* SiH$_{2}$I adsorbate on a tetragonal WSi$_{2}$(112) slab with Si termination and a pre-existing W adlayer of 18.5 atoms nm⁻², lateral cell area: 1.24 nm²: rev-vdW-DF2 (remark: an adsorbed state may be short-lived; the layer is metastable) shortest bond from adsorbate Si to surface W 2.46 Å, shortest bond from adsorbate H to surface W 1.90 Å, shortest bond from adsorbate I to surface W 2.87 Å, longest Si-H bond length within the adsorbate 1.71 Å, Si-I bond length within the adsorbate 2.60 Å